Computed values

According to revPBE+D3(BJ), the (11-20) surface of CuGaPCl in R3m (3.9 Å film) has a calculated E_g of 2.31 eV. According to DFT (PBEsol), a neutral sodium monovacancy (VNa) in trigonal NaCs2Cl3 in P-3m1 (24-atom cell) has a cell spin magnetic moment of 0.996 μB and a maximum atom-resolved spin moment of 0.057 μB. At the PET-OMat-S (machine-learned potential) level, Ta2NbAl9 in C2/m shows a lowest zone-centre optic mode frequency (negative when imaginary) of 111.2 cm-1. At the HSE06 hybrid DFT level, the (110) surface of chalcopyrite BeSiN2 in I-42d (8.6 Å film) shows an ionisation energy of 7.11 eV. At the DFT (PBE) level, the (11-20) facet of rhombohedral TiCuO2 in R-3m (4.4 Å film) shows a work function φ of 3.49 eV. At the TPSS level, tetragonal CdPbCs2Cl6 in P4/mmm (remark: doubtful: it includes the strain energy of another functional's geometry) shows an E_form of -1.53 eV per atom. According to r2SCAN meta-GGA, monoclinic Al3Cu2 in C2/m has a DOS within ~0.2 eV of E_F of 0.294 states/eV per atom. According to r2SCAN meta-GGA, substitutional zinc on the aluminum site (ZnAl) (site 1 of 3) in rhombohedral Al3GaO6 in R3 (1 in 12) (remark: doubtful: it includes the strain energy of another functional's geometry) has a ΔE_sub of 6.48 eV.